## HfGeSi(021) slab (space group Cmcm, orthorhombic), slab: large
DFT-r2SCAN results
ΔE_H* (r2SCAN): -0.53 eV

## NiPdSb2(10-10) slab (space group P-3m1, trigonal), slab: large
DFT-r2SCAN results
ΔE_H* (r2SCAN): -0.14 eV
r2SCAN Ead(CO): -1.09 eV
r²SCAN adsorption energy difference ΔE_H − ΔE_CO: 0.95 eV

## HfTi2N3(10-13) slab (space group P63/mmc, hexagonal)
DFT-r2SCAN results
ΔE_H* (r2SCAN): -1.29 eV

## Fe5Al3B2(110) slab (space group P4/mbm, tetragonal)
DFT-r2SCAN results
ΔE_H* (r2SCAN): -0.75 eV
r2SCAN Ead(CO): -1.98 eV
r²SCAN adsorption energy difference ΔE_H − ΔE_CO: 1.22 eV

## Ti3NbC4 (space group Cmmm, orthorhombic)
DFT-r2SCAN results
ΔE_H* (r2SCAN): -0.41 eV

## CoNiSi4(101) slab (space group P4/mmm, tetragonal), slab: large
DFT-r2SCAN results
ΔE_H* (r2SCAN): -0.33 eV
ΔE_S* (r2SCAN): -0.76 eV
E_ads(H) − E_ads(S) (r2SCAN): 0.43 eV

## WPt3(312) slab (space group Cm, monoclinic)
DFT-r2SCAN results
ΔE_H* (r2SCAN): -0.80 eV
r2SCAN Ead(OH): -1.34 eV
r²SCAN adsorption energy difference ΔE_H − ΔE_OH: 0.54 eV

## Zn5Ga16Si3As24(001) slab (space group P2, monoclinic), slab: large
DFT-r2SCAN results
ΔE_H* (r2SCAN): -0.72 eV
ΔE_O* (r2SCAN): 0.59 eV
E_ads(H) − E_ads(O) (r2SCAN): -1.31 eV

## Pd6B(001) slab (space group C2, monoclinic), slab: large
DFT-r2SCAN results
ΔE_H* (r2SCAN): -0.81 eV
ΔE_O* (r2SCAN): 0.80 eV
E_ads(H) − E_ads(O) (r2SCAN): -1.61 eV

## Fe13Co3(101) slab (space group P4/mmm, tetragonal)
DFT-r2SCAN results
ΔE_H* (r2SCAN): -0.77 eV
ΔE_S* (r2SCAN): -2.70 eV
E_ads(H) − E_ads(S) (r2SCAN): 1.93 eV

## Ti2NbCd2N2(0001) slab (space group R3m, rhombohedral), slab: large
DFT-r2SCAN results
ΔE_H* (r2SCAN): 0.18 eV

## MnFe6B2(111) slab (space group Immm, orthorhombic)
DFT-r2SCAN results
ΔE_H* (r2SCAN): -0.81 eV

## NbIr3Au2(0001) slab (space group P-3m1, trigonal), slab: large
DFT-r2SCAN results
ΔE_H* (r2SCAN): 0.23 eV

## CuAu-type NiPt(101) slab, slab: large
DFT-r2SCAN results
ΔE_H* (r2SCAN): -0.43 eV
ΔE_O* (r2SCAN): 0.63 eV
E_ads(H) − E_ads(O) (r2SCAN): -1.06 eV

## ZrNb7In20 (space group Amm2)
DFT-r2SCAN results
ΔE_H* (r2SCAN): -0.30 eV

## Ni2Pt3(100) slab (space group P-1, triclinic)
DFT-r2SCAN results
ΔE_H* (r2SCAN): -0.52 eV
ΔE_S* (r2SCAN): -1.67 eV
E_ads(H) − E_ads(S) (r2SCAN): 1.14 eV

## Co8NiCu6(0001) slab (space group P-3m1, trigonal), slab: large
DFT-r2SCAN results
ΔE_H* (r2SCAN): -0.30 eV
ΔE_S* (r2SCAN): -1.25 eV
E_ads(H) − E_ads(S) (r2SCAN): 0.94 eV

## Ni4Zn3Ge(111) slab (space group C2/m, monoclinic), slab: large
DFT-r2SCAN results
ΔE_H* (r2SCAN): -0.63 eV
ΔE_O* (r2SCAN): 0.30 eV
E_ads(H) − E_ads(O) (r2SCAN): -0.93 eV

## CuInPb2 (space group Ccce), (010) surface
DFT-r2SCAN results
ΔE_H* (r2SCAN): 0.54 eV

## Ti2CN(10-14) slab (space group R-3m, rhombohedral)
DFT-r2SCAN results
ΔE_H* (r2SCAN): 0.09 eV

## ScWC2 (space group P63/mmc, hexagonal)
DFT-r2SCAN results
ΔE_H* (r2SCAN): -1.47 eV

## molybdenum digermanide (MoGe2) (space group P6222, hexagonal), (0001) surface plane, slab: large
DFT-r2SCAN results
ΔE_H* (r2SCAN): -0.34 eV
ΔE_S* (r2SCAN): -1.33 eV
E_ads(H) − E_ads(S) (r2SCAN): 0.99 eV

## CaCoSi(001) slab (space group P4/nmm, tetragonal), slab: large
DFT-r2SCAN results
ΔE_H* (r2SCAN): -0.20 eV
ΔE_N* (r2SCAN): -1.33 eV
E_ads(H) − E_ads(N) (r2SCAN): 1.13 eV

## YCu6O8(111) slab (space group Fm-3m, cubic)
DFT-r2SCAN results
ΔE_H* (r2SCAN): -1.59 eV
ΔE_S* (r2SCAN): -0.37 eV
E_ads(H) − E_ads(S) (r2SCAN): -1.22 eV